Computed values

With PBEsol+D3, we obtain for the (0001) alpha-quartz GeO2 surface (7.5-Å-thick slab) a surface energy of 1.1 J m-2.
With PBEsol, we obtain for a neutral C vacancy (V_C) in rhombohedral HfTaC2 (R-3m) (periodic cell with 28 atoms) an electronic density of states near the Fermi level (within about 0.4 eV) of 0.254 states/eV per atom.